When Mg$_{3}$CrBr$_{8}$ in #12 is calculated with r²SCAN+U+rVV10, the atomic volume is 26.5 Å^3/atom.